Simulation summary

Y2ZnSb4 (P-4m2, No. 115), Bi_Sb defect (site 3 of 3), 1 in 16 by PBEsol -> density of states within about 0.4 eV of the Fermi level 0.306 states/eV per atom
Cu2ZnGeSe4 (Fmm2) by r²SCAN -> onset of strong absorption (10 per μm) 1.246 eV, reflectance at 589 nm 24.27 %, refractive index at 589 nm 2.725, extinction coefficient at 589 nm 0.720, refractive index at 193 nm 2.368, extinction coefficient at 193 nm 1.700
Mg2Sc2Co(1 0 1) surface (I4/mmm, No. 139), 12.3 Å film by PBEsol -> net moment 0.02 μB per atom
HfCoSi (Pnma, No. 62) by vdW-DF-cx -> density of states within about 0.4 eV of the Fermi level 0.681 states/eV per atom
K2YBiS4 (P2/m, No. 10), Sb_Bi defect, 1 in 4 by PBEsol -> calculated widest gap near the Fermi level 1.857 eV, calculated gap between filled and empty levels 1.857 eV
NbWMo2Te8 (P-6m2, No. 187), Se_Te defect (site 1 of 4), 1 in 32 by LDA (remark: doubtful: the cells may differ in a second way, such as a distortion that only some of them made, so their differences needn't come from the stated change) -> density of states within about 0.4 eV of the Fermi level 0.323 states/eV per atom
Zr3SeTe5 (P3m1, No. 156), Va_Zr^0 defect (site 3 of 3), 36-atom cell, from the pure elements by LDA (remark: doubtful: it includes the strain energy of another functional's geometry) -> defect formation energy 5.08 eV
Sc2NbSi2(1 0 1) surface (P4/mbm, No. 127), 13.0 Å film by HSE06 -> work function 3.66 eV
SrPb2V2O8 (R-3m) by r²SCAN -> hole mass (harmonic mean over directions) 1.104 m_e
TaNbMo5P7 (P3m1, No. 156), As_P defect (site 2 of 7), 1 in 21 by r²SCAN -> lattice constant a 3.263 Å, lattice constant c 22.62 Å, mean distance from the doped site to its 6 nearest neighbours 2.551 Å, change in volume per atom 0.512 %
LiCa2NSe (P4/mmm, No. 123), C_N defect, 1 in 8 by PBEsol -> substitution energy 4.06 eV
alpha-ThSi2-type LaGe2 (I41/amd), Al substituting for Ge, 1 in 20 by r²SCAN -> density of states within about 0.4 eV of the Fermi level 0.436 states/eV per atom
Ag4Zn3(1 0 0) surface (I4/mmm, No. 139), 6.1 Å film by HISS (remark: doubtful: the cells may differ in a second way, such as a distortion that only some of them made, so their differences needn't come from the stated change) -> work function 4.17 eV
Rb2PdSSe(1 0 0) surface (Imm2, No. 44), 3.7 Å film by HSE06 -> calculated band gap 1.50 eV
TiCu3O4(0 1 0) surface (Cm, No. 8), 5.9 Å film by HSE06 -> ionization potential 6.14 eV
ordered Ga0.75Al0.25P0.75Sb0.25 (R3m, No. 160), Va_Sb^0 defect, 32-atom cell, from the pure elements by HSE06 (remark: doubtful: it includes the strain energy of another functional's geometry) -> defect formation energy 2.20 eV
La6Ir2CoAu (R3), Rh substituting for Ir (next to 1 Au and 6 La), 1 in 6 by PBEsol -> density of states within about 0.4 eV of the Fermi level 0.811 states/eV per atom
TlSbTeO6(11-20) surface (P312, No. 149), 7.9 Å film by EV93 -> ionization potential 6.71 eV
Ca2LaFeO6 (R-3, No. 148) by HSE06 (remark: not the ground state) -> calculated widest gap near the Fermi level 2.348 eV, calculated gap between filled and empty levels 2.348 eV, largest spin moment on one atom 2.868 μB
SrMg4(1 1 0) surface (I4/m, No. 87), 5.1 Å film by r²SCAN -> work function 3.69 eV
Hf2CoAu (P21/m), (010) surface, 8.3 Å film by HSE06 (remark: doubtful: it includes the strain energy of another functional's geometry) -> surface energy 2.02 J/m²
SrMg3La2(1 0 1) surface (P4/mmm, No. 123), 15.1 Å film by MS1 -> density of states within about 0.2 eV of the Fermi level 1.024 states/eV per atom
Sc2Ir2O7 (Fd-3m), Bi substituting for Ir, 1 in 8 by r²SCAN -> density of states within about 0.4 eV of the Fermi level 0.359 states/eV per atom
TaV3Pt8Ni4 (I222, No. 23) by MACE-MPA-0 (machine-learned potential) -> bulk modulus 251 GPa
Y2BiO2 (I4/mmm, No. 139), Cr_Bi defect, 1 in 5 by HSE06 (remark: doubtful: the average over energy may be far from the value at the Fermi level itself, and can even change the other way) -> density of states within about 0.4 eV of the Fermi level 0.064 states/eV per atom, spin polarisation near the Fermi level 53.24 %
YbCuSb (Cmc21) by r²SCAN -> density of states within about 0.4 eV of the Fermi level 0.057 states/eV per atom
Ca3RhCu(0 0 1) surface (Pmmn, No. 59), 12.9 Å film by HSE06 -> density of states within about 0.2 eV of the Fermi level 0.328 states/eV per atom
ordered Sr0.5Ca0.5Mg2AsP (Cmmm, No. 65) by MACE-MPA-0 (machine-learned potential) -> volume 23.4 Å³ per atom
Mg2Sc3MnS8 (R-3m, No. 166), Va_Sc^0 defect, 28-atom cell by HSE06 -> net spin moment of the cell 5 μB, largest spin moment on one atom 3.637 μB
Ti2Ni3Cu (P-3m1, No. 164) by PET-OMat-S (machine-learned potential) -> energy of formation -0.34 eV per atom
Mg3HfZr2Ni3 (Amm2, No. 38) by AM05 -> density of states within about 0.4 eV of the Fermi level 0.867 states/eV per atom
Ti3Ni4 (R-3, No. 148), Si_Ti defect, 1 in 12 by r²SCAN -> lattice constant a 11.07 Å, lattice constant c 5.004 Å, mean distance from the doped site to its 10 nearest neighbours 2.485 Å, change in volume per atom -1.425 %